Simulation summary

rutile TiO2 (P42/mnm), Al on Ti's site next to a vacancy of O, charge +2, spin 1/2, about C1 symmetry, nucleus: Ti with 6 O at 1.87 to 2.18 Å, 2.18 Å from the atom with the most spin
functional: HSE06
⁴⁷Ti isotropic hyperfine coupling constant: 2.73 MHz
A_dip(⁴⁷Ti) (A∥ = A_iso + 2A_dip): -0.13 MHz
⁴⁷Ti quadrupolar coupling constant: -25.3 MHz
quadrupolar asymmetry parameter ηQ: 0.74
Voronoi atomic spin population ρ: -0.017 electrons
l = 0 projected spin population in the atom's PAW sphere: -0.001 electrons

AlRu (Pm-3m), (100) surface, outer planes as cut: Ru/Al/Ru/Al at depths of 0.0/1.5/3.0/4.5 Å
functional: r²SCAN+rVV10//rev-vdW-DF2
remark: not checked against measurements
surface formation energy (at mid-range chemical potentials): 4.23 J m-2

InAs (F-43m) with Sn on 3.12% of the In sites (5.6×10²⁰ cm⁻³), periodic array of neutral dopants, at the undoped r2SCAN+rVV10 lattice, no spin-orbit coupling
functional: r2SCAN
remark: the same calculation in HSE06 missed its lab check
optical bandgap increase with EF raised rigidly in the undoped host bands to give the same electron count: 1.426 eV
optical effective mass for the same electron doping modeled by a rigid Fermi-level shift in the undoped host: 0.237 m_e
unscreened plasma frequency ħω_p (rigid-band model of the undoped host, same electron density): 1.80 eV

a shorted capacitor of polar (Pca21) Hf0.5Zr0.5O2 (001) between W(110) electrodes, 8 cation planes thick, ordered alloy, bcc W strained to fit the film, abrupt single-domain model, polarization counted from cubic fluorite, with Al in place of all the outermost cations and 1/2 O removed for each outermost cation at its top interface, polarized away from the top interface
functional: HSE06 band edges on the r²SCAN+rVV10 line-up
remark: this method missed its lab check
n-type Schottky barrier with polarisation pointing away from the interface: 2.84 eV
electron Schottky barrier height with polarization pointing toward the interface: 2.42 eV
p-type SBH (polarization away from the interface): 2.95 eV
EF − EV at the interface that the polarisation points towards: 3.38 eV